First-principles data

[AM05] Li2SrGeSe4 (space group I-42m): average volume per atom = 24.0 A^3/atom
[N12-SX] PbBi2Te2Se2 (space group P2/m): calculated band gap E_g = 0.82 eV
[rev-vdW-DF2] GeSbTe₃ (space group R3m, No. 160), +4.5% (0001) biaxial strain (remark: doubtful): energy difference ΔE with respect to the unstrained lattice = 13.13 meV atom⁻¹
[PBEsol] Al3B3N3SbP2 (space group P31m), +1.5% biaxial strain in the (0001) plane: threshold energy for strong absorption (10 per micrometer) = 2.406 eV, optical reflectance for 589 nm light = 30.39 %, real part of the complex refractive index at 589 nm = 3.453, extinction coefficient κ (λ = 589 nm) = 0.112, real part of the complex refractive index at 193 nm = 2.778, extinction coefficient κ (λ = 193 nm) = 2.108